Formula; Space group; Method; Remark; Formation energy [eV/atom]
Zr5Co4Cu intermetallic; P4/mmm, No. 123; PET-OMat-S (machine-learned potential); -; -0.27
PTe; I4/mmm, No. 139; GGA-PBEsol; -; 0.20
strontium gold copper silicide (SrAuCuSi2); I-4m2, No. 119; r2SCAN+SOC; -; -0.47
HfZrS3Se; Cm; r2SCAN+D3(BJ)-ATM; -; -1.80
KNa2P; Pmmn; HSE; -; -0.33
zinc carbide (Zn2C); P-3m1, No. 164; r²SCAN; -; 0.90
zirconium aluminum nitride (Zr2AlN); R3m, No. 160; HSE; doubtful: it includes the strain energy of another functional's geometry; -1.17
cesium cadmium bismuth bromide (CsCdBiBr6); P312, No. 149; r²SCAN; -; -1.32